Simulation summary

formula	space group	theory	real part of the relative permittivity at 633 nm	imaginary part of the dielectric function at 633 nm
hcp Co	P6₃/mmc	r2SCAN	-3.4	33
hexagonal V	P6₃/mmc	r2SCAN	-7.9	39
trigonal In1 Mg2 Sb2	P3̄m1	r²SCAN+rVV10	14	11
hexagonal B1 Ca1 Pd1 Pt3	P6/mmm	r2SCAN	-5.0	20
hexagonal Ir1 Mg3 Pd2 Sn3	P6̄2m	r2SCAN	-6.1	17
hexagonal Co3 Ir1	P6₃/mmc	r2SCAN	-3.6	38
SrPt2GaGe	P4/nmm	r2SCAN	-9.3	10
cubic Ca6 La1 Te8	Fm3̄m	r²SCAN+rVV10	5.8	0.05
tetragonal Ru3 V2 W1	P4/mmm	r2SCAN	8.9	43
cubic Mn23 Th6	Fm3̄m	r2SCAN	-5.2	24
orthorhombic O6 Pd1 Rh2 Zn1	Cmmm	r2SCAN	7.7	2.9
Sr2Pt4In3Ge	P-4m2	r2SCAN	-11	15
cubic P1 Pt1 Rh1	F4̄3m	r2SCAN	2.5	19
orthorhombic Pt2 Rh2 Zr7	Imm2	r2SCAN	-3.0	22
orthorhombic Ag2 Sb1 Te1	Amm2	r2SCAN	-6.1	8.8
tetragonal Mn2 Rh1 V1	P4/mmm	r2SCAN	9.2	19